Calculated properties

formula	case	theory	remark	log₁₀(k_TST/s⁻¹) per bond (pure H₂O, 80 °C)	log₁₀(k_TST/s⁻¹) per bond (pure H₂O, 160 °C)
aqueous-phase hydrolysis of the Zn-Se linkage by water in the Zn(OH)(H2O)2-SeH cluster representing ZnSe	+3 explicit H2O, pure H2O, hydrolysis	ωB97M-V/C-PCM//B3LYP-D4	this method missed its lab check; the change with temperature is unreliable; the metal has fewer neighbors than in many solids, so may react far more easily than its film; the metal may hold too few waters; ωB97M-V's barriers on metals are below measured ones	3.9	5.3